- a-SiO2 with 2.1 OSi(CH3)3 and 2.1 OH per nm², one impact of a neutral 25 eV Ar atom, normal incidence, aimed 0.1 Å from the highest Si atom, on a line passing 1.55 Å from an H 1.8 Å above the top and 1.67 Å from an H 1.9 Å above the top, slab at 0 K: r2SCAN molecular dynamics (remark: not checked against measurements; a longer run might end differently; one trajectory, not a mean; a learned potential made the glass) count of broken slab bonds among the remaining atoms after relaxation 0.00, number of bonds newly made in the slab between the atoms left, after relaxation 0.00